DFT results

With PBEsol, we obtain for the band of the antisymmetric deformation of CH3 bonded to N (12 modes per cell) at the reacting site after the step Zn-O-H* + Hf(NMe2)4 → Zn-O-Hf(NMe2)3* + HNMe2 (earlier: ZnMe2 binds at O-H and loses Me as CH4, then H2O replaces the grafted group's Me with OH, releasing CH4) on hydroxylated α-cristobalite SiO2(101) (single silanols, 4.9 OH/nm²) (1.6 nm² supercell) (remark: not checked against measurements; the product may have lower forms; rough, from few k-points) an infrared intensity (per cell, summed over both in-plane directions) of 77 km/mol.

Calculations on the band of the antisymmetric deformation of CH3 bonded to O (6 modes per cell) at the reacting site after the step Si-H* + Hf(OMe)4 → Si-Hf(OMe)3* + MeOH on H-passivated Si(100)-2×1 surface made up of H–Si–Si–H dimers (1.2 nm² supercell) with r2SCAN+rVV10 (remark: not checked against measurements; the product may have lower forms) yield an infrared intensity (per cell, field normal to the surface) of 12 km/mol.